{"compound": "amorphous gallium-zinc oxide (2:1 Ga:Zn)", "system": "Ga atom (neighbours O at 1.82, 1.85 and 1.88 Å; nearest metal Ga at 2.91 Å; 1.63 Å from the defect) with the most spin in its sphere at an O vacancy (charge +1; the missing O was bonded to 3 Ga; nearest metals Ga at 1.6 Å, Ga at 2.1 Å, Ga at 2.2 Å, Ga at 3.1 Å and Zn at 3.3 Å)", "method": "DFT-r2SCAN", "remark": "a learned potential made the glass; this form is never the stable one in HSE06", "net s spin on the atom (in its PAW sphere) [electrons]": 0.113, "net p spin on the atom (in its PAW sphere) [electrons]": 0.123, "net d spin on the atom (in its PAW sphere) [electrons]": 0.005}
{"compound": "anatase (O₂Ti)", "system": "Ti-site Cr (CrTi), net spin 1 μB at charge +1 and 2 μB at charge 0", "method": "HISS", "remark": "the host also self-traps holes; such values missed their lab check", "vertical emission energy if radiative (hole capture at charge 0) [eV]": 0.09, "vertical photoionization energy (hole release from charge +1) [eV]": 2.76}
{"compound": "Si₂₈B₆P₄O₇₅ model of BPSG with three B and two P for every 14 Si", "system": "reaction P=O + H2 → P(H)-OH of one molecule with one P=O bond, at one 1.46 Å bond picked as typical, with the attacked P bonded to 4 O, and the double bond's O to 1 P, with the molecule beside it, before it reacts", "method": "r2SCAN+rVV10", "remark": "the glass is a bond-switching model", "distance from the attacked P to the double bond's O [Å]": 1.46, "distance from the attacked P to the molecule's attacking H [Å]": 3.24, "distance from the molecule's attacking H to the transferred H [Å]": 0.75, "distance from the double bond's O to the transferred H [Å]": 2.83}
{"compound": "HCOOH adsorbed on Mo(110) precovered with 2.9 (CH3)3CN per nm²", "system": "1.75 nm² cell", "method": "r2SCAN+rVV10//rev-vdW-DF2", "remark": "the same calculation in rev-vdW-DF2 missed its lab check on clean surfaces", "adsorption energy (negative if bound) [eV]": -1.55}
{"compound": "reaction Al(CH3)2Cl* → Al(CH3)Cl* + CH3* on Al/Ni-terminated NiAl(110) precovered with 2.4 dmap per nm²", "system": "1.64 nm² cell, dmap: 1-dimethylamino-2-propoxide", "method": "harmonic transition-state theory on r2SCAN+rVV10//rev-vdW-DF2", "remark": "the same calculation in rev-vdW-DF2 missed its lab check on clean surfaces' barriers; the layer has a lower arrangement that the search missed; the barrier may be too high, as the path starts above the reactants' lowest state; the layer rearranges into a higher form than its reference, and a lower one may exist; may be too fast, as any rise to the separated fragments isn't counted", "log10 of the forward rate constant in s⁻¹ (200 °C)": 9.9, "log10 of the forward rate constant in s⁻¹ (300 °C)": 10.3, "log10 of the forward rate constant in s⁻¹ (400 °C)": 10.6}
{"compound": "β-Si3N4(0001) with 6.0 NH2 and 6.0 NH per nm²", "system": "band of the antisymmetric N-H stretch of hydrogen-bonded NH2 bonded to Hf and Si (one mode per cell) at the reacting site after the step N-HfCl3* + N2H4 → N-HfCl2(NHNH2)* + HCl (earlier: HfCl4 binds at N-H and loses Cl as HCl), 1.5 nm² cell", "method": "r2SCAN+rVV10", "remark": "the product may have lower forms", "mean length of the stretching bonds [Å]": 1.017, "Cartesian force constant between the bond's two atoms (along the bond) [eV/Å²]": 39.6}
{"compound": "AlAs:Cd (F-43m, N_Cd = 6.8×10²⁰ cm⁻³, 3.12% of Al sites)", "system": "periodic array of neutral dopants, at the undoped r2SCAN lattice, no spin-orbit coupling", "method": "LAK on r2SCAN geometries", "remark": "the same calculation in HSE06 missed its lab check; the mass is rough, as the band is strongly mixed", "optical effective mass of the holes [m_e]": 0.595, "unscreened plasma energy [eV]": 1.26}
{"compound": "interstitial N₂ in amorphous In-Ga-O (In:Ga = 2:1)", "system": "mean over sites beside voids", "method": "DFT-r2SCAN", "remark": "a learned potential made the glass; not checked against measurements; a lower hop is often missed; one hop doesn't show how mobile it is", "lowest single-hop barrier (charge 0, N2 moves to another place) [eV]": 2.13}
{"compound": "SiI₃N(C(CH₃)(NCH₃))(CH₃) adsorbed on Ni/Si-terminated NiSi(010) (axes b < a < c)", "method": "rev-vdW-DF2", "remark": "this method missed its lab check; a lower, chelated state may have been missed", "adsorption energy (negative if bound) [eV]": -1.95, "formation energy (against CH4(g), NH3(g), SiH4(g), HI(g) and H2(g)) [eV]": -0.12}
{"compound": "interstitial O near the interface of SiO₂ on the polar faces of 4H-SiC", "system": "5.0 Å into the amorphous SiO2 from interface 2, the C face, (000-1), of 4H-SiC against SiO2, bonded to 2 Si at charge 0, bonded to 2 Si at charge -2", "method": "HISS", "remark": "one site in one model; shallow levels aren't counted; includes a wider rearrangement of the stack; the defect moves or rebonds away from this site; its depth differs with its charge", "stable charge with the Fermi level at the VBM of 4H-SiC [e]": 0.00, "stable charge with the Fermi level at the CBM of 4H-SiC [e]": -2}
{"compound": "monoclinic HfO₂(1̄11) hydroxylated to 2.3 bridged and 2.3 terminal OH groups/nm²", "system": "surface O atom (bonded to H, and to C of the adsorbate; 2.2 Å above the adsorbate-free surface's top heavy atom) beside reacted COS (turned into CHO2S (with OH from the slab, on Hf)), coverage 0.76 per nm²", "method": "r2SCAN ΔSCF on r2SCAN+rVV10 geometries", "remark": "its lab check passed, but had no case like this; other products may be lower", "core-level O 1s binding energy (from the vacuum level of the adsorbate-free surface, calibrated to one measured line) [eV]": 539.34, "core-level O 1s binding-energy shift (relative to the substrate's own line) [eV]": 4.13, "initial-state part of the O 1s shift (relative to the substrate's own line) [eV]": 2.49, "final-state (screening) part of the O 1s shift (relative to the substrate's own line) [eV]": 1.64}
{"compound": "reaction AlI3* → AlI2* + I* on Al-terminated γ-TiAl(110) precovered with 8.8 CH3 per nm²", "system": "1.37 nm² cell", "method": "rev-vdW-DF2", "remark": "this method missed its lab check on clean surfaces' barriers; the surface itself rearranges; an adsorbed state may be short-lived; it may split as it lands; the layer has a lower arrangement that the search missed; the barrier may be too high, as the path starts above the reactants' lowest state; the saddle has no imaginary mode on a rigid slab; the search may have missed a lower arrangement of the layer; may include a further rebuilding of the surface; the layer is metastable", "activation barrier from the adsorbed reactant [eV]": 0.58}
{"compound": "dried amorphous SiO2, with strained, exposed Si and 1.4 free OH per nm²", "system": "C atom (bonded to 3 H and C; one of 3 alike) of intact adsorbed (3-aminopropyl)triethoxysilane, coverage 0.69 per nm²", "method": "PBEsol ΔSCF on r2SCAN+rVV10 geometries", "remark": "its lab check passed, but had no case like this; one small patch, and a learned potential made the glass; the surface is metastable, as it has a lower form", "core-level C 1s binding energy (from the vacuum level of the adsorbate-free surface, calibrated to one measured line) [eV]": 290.92}
{"compound": "amorphous In-Ga-Zn oxide (In:Ga:Zn = 3:2:1)", "system": "Ga atom (bonded to 4 O; 3.76 Å from the defect) at an O vacancy with one H 2.0 Å away (charge -1; as H on metal; the missing O was bonded to 3 In and 1 Ga; the metals nearest to the vacant site are Ga at 1.8 Å, In at 1.8 Å, In at 2.2 Å, In at 2.4 Å and Ga at 3.8 Å)", "method": "DFT-r2SCAN", "remark": "such values missed their lab check; a learned potential made the glass; it may ionize in a larger cell; metals trap two of the electrons, and in HSE06 such forms are almost never as stable as charge +1", "quadrupole coupling C_Q of ⁷¹Ga [MHz]": -22.4, "field-gradient asymmetry η": 0.40}
{"compound": "tetragonal PbTiO3", "space_group": "P4mm", "system": "interstitial Pd", "method": "DFT-HSE06", "remark": "a lower state may be missing; a further charge may be stable; this method missed its lab check", "lowest stable charge [e]": 0.00}
{"compound": "ring ligand loss from adsorbed Ni(cyclo[CCHCHCHCH]) to give Ni* and cyclo[CCHCHCHCH]* on the Al termination of Ni₂Al₃(101̄1)", "method": "optB88-vdW//rev-vdW-DF2", "remark": "the same calculation in rev-vdW-DF2 missed its lab check; the saddle is mainly another motion than the bond's breaking", "activation barrier from the adsorbed reactant [eV]": 1.39}